Simulation summary

With PBEsol, we obtain for Cl6InNa3 (R-3, No. 148) a lowest ω_opt(Γ) (< 0 if imaginary) of 74.71 cm^-1, a mean clamped-ion dielectric constant of 2.808, a directionally averaged long-wavelength refractive index of 1.676 and an extraordinary minus ordinary refractive index of 0.046. Calculations on CdCo4In3 (P4/mmm, No. 123) with PET-OMat-S (machine-learned potential) yield a lowest ω_opt(Γ) (< 0 if imaginary) of 71.28 cm^-1. With MACE-MPA-0+D3(BJ) (machine-learned potential), we obtain for AlPSe (P21/m, No. 11) a lowest ω_opt(Γ) (< 0 if imaginary) of 85.07 cm^-1. With SevenNet-l3i5 (machine-learned potential), we obtain for FeV6W (P4/mmm, No. 123) a lowest ω_opt(Γ) (< 0 if imaginary) of 115.3 cm^-1. Calculations on Bi2Ti6Zn (P-62m, No. 189) with SevenNet-0 (machine-learned potential) yield a lowest ω_opt(Γ) (< 0 if imaginary) of 76.20 cm^-1. Calculations on B2Co3Ti (P6/mmm, No. 191) with HSE06 (remark: doubtful) yield a lowest ω_opt(Γ) (< 0 if imaginary) of 107.2 cm^-1. Calculations on C4Br6 (C2/m) with LDA yield a lowest ω_opt(Γ) (< 0 if imaginary) of -27.62 cm^-1. Calculations on NbPt2 (Fd-3m, No. 227) with PET-OMat-S (machine-learned potential) yield a lowest ω_opt(Γ) (< 0 if imaginary) of -77.00 cm^-1. Measurements on Y2Ge2O7 (P43212) find a refractive index of 1.84. Calculations on Y2Ge2O7 (P43212) with r²SCAN yield a lowest ω_opt(Γ) (< 0 if imaginary) of 65.10 cm^-1, a mean clamped-ion dielectric constant of 3.488, a directionally averaged long-wavelength refractive index of 1.868 and an extraordinary minus ordinary refractive index of -0.013. With PET-OMat-S (machine-learned potential), we obtain for anti-CdCl2-type Cs2O (R-3m, No. 166) (+3% biaxial strain in the (0001) plane, other dimensions held) a lowest ω_opt(Γ) (< 0 if imaginary) of 49.22 cm^-1. With SOGGA, we obtain for a sheet of GeSeTe (+0.5% biaxial strain in its plane) a lowest ω_opt(Γ) (< 0 if imaginary) of 76.46 cm^-1. With SevenNet-0 (machine-learned potential), we obtain for NbNi7 (Fm-3m, No. 225) a lowest ω_opt(Γ) (< 0 if imaginary) of 95.97 cm^-1. With PBEsol, we obtain for GaGe3Ir4La2 (P-4m2, No. 115) a lowest ω_opt(Γ) (< 0 if imaginary) of 56.15 cm^-1. Calculations on BiGe2LaO6 (R-3m, No. 166) with PET-OMat-S (machine-learned potential) yield a lowest ω_opt(Γ) (< 0 if imaginary) of 62.91 cm^-1. Calculations on CCoLa2Mg (P4/mmm, No. 123) with PBEsol yield a lowest ω_opt(Γ) (< 0 if imaginary) of 14.72 cm^-1. Calculations on As3CsHgO6 (R3, No. 146) with MACE-MPA-0 (machine-learned potential) yield a lowest ω_opt(Γ) (< 0 if imaginary) of 50.14 cm^-1. With HSE06, we obtain for Ag4Sn (C2/m, No. 12) a lowest ω_opt(Γ) (< 0 if imaginary) of 72.25 cm^-1. With HSE06+D3, we obtain for COS (R3m) (at 3 GPa) a lowest ω_opt(Γ) (< 0 if imaginary) of 141.4 cm^-1. With r²SCAN, we obtain for tetragonal CsO2 (+2.4% biaxial strain in the (001) plane) a lowest ω_opt(Γ) (< 0 if imaginary) of 113.5 cm^-1. Calculations on Sc3Tl (Pm-3m, No. 221) with PBEsol yield a lowest ω_opt(Γ) (< 0 if imaginary) of 120.9 cm^-1. With PBEsol, we obtain for Co2Pt4AuCu (P4mm) a lowest ω_opt(Γ) (< 0 if imaginary) of 45.97 cm^-1. With PBEsol, we obtain for CuSn4 (P3121) a lowest ω_opt(Γ) (< 0 if imaginary) of 34.48 cm^-1. Calculations on Co4Ir2MoTi (Amm2, No. 38) with PBEsol yield a lowest ω_opt(Γ) (< 0 if imaginary) of 114.4 cm^-1. Calculations on AlFeMgNb (F-43m, No. 216) with r²SCAN yield a lowest ω_opt(Γ) (< 0 if imaginary) of 196.8 cm^-1.